triclinic In₂PO₅ (P1̄, triclinic), -0.5% (001) biaxial strain by PBE (remark: doubtful) → hole mass (harmonic mean over directions) 2.140 m_e
2H-WSSe (P63mc) by GFN1-xTB (tight binding) → hole mass (harmonic mean over directions) 0.697 m_e
monoclinic HfZrTiSiO₈ (P2, monoclinic), +1% (100) biaxial strain by r2SCAN (remark: doubtful) → hole mass (harmonic mean over directions) 2.802 m_e
orthorhombic Ta₂O₅ (Pmmn, orthorhombic) by PW91 → hole mass (harmonic mean over directions) 2.113 m_e
2H-AlN, ε_[0001] = -1.6%, uniaxial by PBEsol+D3 → hole mass (harmonic mean over directions) 0.636 m_e, energy relative to the unstrained cell 2.548 meV/atom, uniaxial stress, positive in tension -4.844 GPa
tetragonal scheelite BiVO₄ (I4₁/a, tetragonal) by PBE (remark: doubtful) → hole mass (harmonic mean over directions) 1.208 m_e
LuSi2TaO8 (I-4), +1.2% biaxial strain in the (001) plane by PBE → hole mass (harmonic mean over directions) 1.528 m_e, energy relative to the unstrained cell 3.920 meV/atom, mean in-plane stress, positive in tension 5.509 GPa
rhombohedral BaSrHf₂O₆ (R3m, rhombohedral) by LDA (remark: doubtful) → hole mass (harmonic mean over directions) 1.307 m_e
monoclinic LaLuSi₂O₇ (C2, monoclinic), +6.75% shear, axes [100] and [010] by PBEsol (remark: doubtful) → hole mass (harmonic mean over directions) 1.969 m_e
trigonal WTeMoO₉ (P3m1, trigonal), +1.5% shear, axes [0001] and [11̄00] by PBEsol (remark: doubtful) → hole mass (harmonic mean over directions) 1.526 m_e
tetragonal GeO (P4/nmm, tetragonal) by r²SCAN+rVV10 → hole mass (harmonic mean over directions) 1.349 m_e
rhombohedral LiGaNCl (R3m, rhombohedral) by PBE+D3(BJ) (remark: doubtful) → hole mass (harmonic mean over directions) 0.843 m_e
Zn3CdSn2O8 (Pm), -1.2% uniaxial strain along [001] by PBEsol → hole mass (harmonic mean over directions) 1.305 m_e, energy relative to the unstrained cell 0.662 meV/atom, uniaxial stress, positive in tension -1.496 GPa
TiSn3S8 (R-3m) by PW91 → hole mass (harmonic mean over directions) 0.994 m_e
TiSi2C3 (P3m1) by LDA → hole mass (harmonic mean over directions) 0.451 m_e
SnGeSSe (Pm), -1.5% biaxial strain in the (001) plane by rVV10 → hole mass (harmonic mean over directions) 0.273 m_e, energy relative to the unstrained cell 3.157 meV/atom, mean in-plane stress, positive in tension -1.333 GPa